Simulation summary

[r²SCAN] interstitially incorporated Tl in amorphous Si3N4, charge state q = +2, lowest-energy site per supercell, averaged over supercells (remark: this method missed its lab check; a learned potential made the glass; charge or spin leaves the guest in some cells; the guest binds to a flaw of the glass in some cells): distance from Tl to its nearest atom = 2.34 Å
[r²SCAN] interstitial Tl solute atom in hydrogenated amorphous silicon carbonitride SiCN:H (39% H), charge state q = +3, lowest-energy site per supercell, averaged over supercells (remark: this method missed its lab check; the glass is a bond-switching model): distance from Tl to its nearest atom = 2.48 Å
[r²SCAN] interstitially incorporated Tl in amorphous SiO2, charge state q = 0, lowest-energy site per supercell, averaged over supercells (remark: this method missed its lab check; a learned potential made the glass): distance from Tl to its nearest atom = 3.12 Å